At the MACE-MPA-0 (machine-learned potential) level, Sc8Si in I4/mmm shows an E_form of -0.11 eV/atom. According to PET-OMat-S (machine-learned potential), a Zr substitutional on Au in tetragonal TiAu₂ in I4/mmm, No. 139 (1-in-18 replacement) has a substitutional energy of 0.98 eV. At the HSE06 level, a Ga substitutional on Si (next to 1 Ge and 3 Si) in tetragonal Ge₂Si₃ in I4₁, No. 80 (1-in-24 replacement) (remark: doubtful) shows a substitutional energy of 0.78 eV. At the PBEsol+SOC level, a Ta substitutional on Ce in a sheet of CeH₂P₂O₆ (1-in-4 replacement) (remark: doubtful: the moment doesn't fit the electron count, so bands are partly filled on this k-mesh) shows a cell spin magnetic moment of 0.788 μB, a largest on-site spin moment of 0.269 μB and a maximum magnitude of the site-projected orbital moment of 0.276 μB. According to PET-OMat-S (machine-learned potential), the (100) surface of tetragonal Nb₂IrSi₂ in P4/mbm, No. 127 (9.2-Å-thick slab) has a surface energy γ of 2.24 J m⁻². According to PBEsol+D3(BJ), the (100) surface of tetragonal KAgSe in P4/nmm, No. 129 (4.4-Å-thick slab) has an ionization potential (IP) of 2.41 eV. At the PBEsol level, the (010) surface of orthorhombic Co₂PtNi₃ in Amm2, No. 38 (5.1-Å-thick slab) shows a work function φ of 4.81 eV. At the PBEsol level, monoclinic Ta₂Nb₃Te₄ in Cm, No. 8 shows a density of 10.03 g/cc, an avg. NN distance r_NN of 2.777 Å, a cell length a of 14.48 Å, a b of 3.635 Å, a c-axis length of 10.24 Å and a conventional unit cell angle β of 135.0 deg. According to SevenNet-0 (machine-learned potential), wurtzite-derived Mg₂SbN₃ in Cmc2₁, No. 36 has an average volume per atom of 14.0 A^3/atom. At the r2SCAN+rVV10 level, the (100) surface of Y2NBi in P4/nmm (4.5 Å film) shows a conduction band minimum below the vacuum level of 2.74 eV. At the PBEsol level, cubic TiAuTl in F4̄3m, No. 216 shows a Voigt–Reuss–Hill shear modulus of 35.61 GPa, a Young's modulus E in the Hill approximation of 96.68 GPa, a c11 of 146.5 GPa, a c12 of 96.34 GPa, a c44 of 45.06 GPa and a Hill-averaged Poisson ratio of 0.357. According to r²SCAN, Re substituting for V in tetragonal scheelite BiVO4 in I41/a (1 in 4) (remark: doubtful: it includes the strain energy of another functional's geometry) has a substitutional energy of 4.85 eV. According to HSE12, the (112̄0) surface of rhombohedral LiAuH₂ in R3̄m, No. 166 (14.1-Å-thick slab) (remark: doubtful: the k-points may have missed a band edge, or a crossing of bands) has a calculated band gap E_g of 1.77 eV. At the HSEsol level, tetragonal Ga₃As₂Sb in P4̄m2, No. 115 shows a calculated largest gap near E_F of 0.690 eV and a calculated highest occupied to lowest unoccupied eigenvalue gap of 0.690 eV. At the HISS level, TiWP2 in P-3m1 shows a density of states N(E) averaged over approximately E_F ± 0.4 eV of 0.305 states/eV per atom. According to HSEsol+SOC, the (110) surface of monoclinic Ca₃Pd₄Bi₂ in C2/m, No. 12 (8.4-Å-thick slab) has a calculated band gap E_g of 0.00 eV.